- α-cristobalite SiO2(101) slab with single (Q3) silanols at a coverage of 4.9 nm⁻², O atom (in C10H10O3Sc; bonded to C and O; accepting an H bond from O; one of 2 alike) of the adsorbed product of the step O-Sc(C5H5)2* + O3 → O-Sc(C5H5)(C5H5O3)* (earlier: ScCp3 binds at O-H and loses Cp as CpH), surface concentration Γ = 0.61 nm⁻²: HSE06 ΔSCF on r2SCAN+rVV10 geometries (remark: its lab check passed, but had no case like this; the product may have lower forms; less sure, as electrons probably drifted into a level that the hole pulls down) O 1s binding energy (referenced to the vacuum level of the adsorbate-free surface, calibrated to one measured line) 538.94 eV, ΔE_B(O 1s) relative to the substrate line 0.98 eV